Q: What does r²SCAN give for monoclinic Al₅Ga₃Fe₂ (space group No. 4)?
A: The volumetric mass density is 5.03 g/cm3, the energy above the lowest-energy combination of other phases is 24 meV/atom, the E_coh is 3.72 eV atom⁻¹ and the Fermi-level density of states is 0.23 per eV per atom.

Task: estimate the r²SCAN result for Y2MnFeO6 (space group P21/c).
Answer: maximum atomic magnetic moment μ_max 3.83 Bohr magnetons, magnetisation μ_0M 0.41 T and ferromagnetic stabilization energy relative to the lowest competing magnetic order -106.1 meV per magnetic atom

Task: estimate the r²SCAN result for orthorhombic AlIr₂Fe₂Mn₂B₂ (space group No. 65) (remark: the magnetic order is undecided).
Answer: maximum atomic magnetic moment μ_max 3.40 Bohr magnetons, magnetisation μ_0M 1.30 T, magnitude of the spin polarization at the Fermi level 86 % and ferromagnetic stabilization energy relative to the lowest competing magnetic order 0.0 meV per magnetic atom

Q: What does r2SCAN+rVV10 give for monoclinic SnSi₂O₅ (space group No. 14)?
A: The volumetric mass density is 3.47 g/cm3, the energy above the lowest-energy combination of other phases is 48 meV/atom and the E_coh is 6.03 eV atom⁻¹.

Task: estimate the HSE06 result for TeSeO4 (space group Ima2).
Answer: theoretical smallest valence-to-conduction band separation at the same k-point 4.31 eV and theoretical E_g^SOC 4.04 eV

Q: What does r2SCAN+rVV10 give for the (10-12) surface plane of NiAs-type CrSe?
A: The work function Φ is 4.20 eV.

Q: What does r²SCAN give for YMg3N3 (space group R-3m)?
A: The theoretical E_gap is 1.54 eV.

Task: estimate the r²SCAN result for the (11-22) surface of RbAg(NO3)F (space group P-6m2).
Answer: surface energy γ 0.28 J/m²

Q: What does r²SCAN give for triclinic Sn₂Au₇C (space group No. 2)?
A: The net spin moment is 0.00 μB/atom.

Task: estimate the r2SCAN+rVV10 result for the (112) surface of SrPb3OSe3 (space group P4/mmm).
Answer: surface energy γ 0.14 J/m²

Q: What does r²SCAN give for the (100) surface plane of monoclinic Mg₃Na₂F₈ (space group No. 12)?
A: The surface energy γ is 0.36 J/m².

Q: What does r²SCAN give for orthorhombic BaGe₂NbN₅ (space group No. 19)?
A: The volumetric mass density is 5.29 g/cm3, the energy above the lowest-energy combination of other phases is 6 meV/atom and the E_coh is 5.17 eV atom⁻¹.

Q: What does r²SCAN give for Cu2NbO4F (space group Pma2)?
A: The volumetric mass density is 4.84 g/cm3, the energy above the lowest-energy combination of other phases is 80 meV/atom and the E_coh is 5.16 eV atom⁻¹.

Q: What does r2SCAN+rVV10 give for LaY4BiO10 (space group P21/c) (no spin)?
A: The enthalpy of formation is -3.29 eV atom⁻¹.

Task: estimate the HSE06, with r2SCAN's spin-orbit correction result for tetragonal AlInMgSiAs₄ (space group No. 82) (light: lamp, lifetime: 1, gap: HSE06, bands: semilocal).
Answer: theoretical energy gap of the cell's light-absorbing material 1.88 eV

Q: What does r²SCAN give for trigonal RhLa₃Se₂ (space group No. 164)?
A: The cell volume per atom is 28.4 A^3/atom.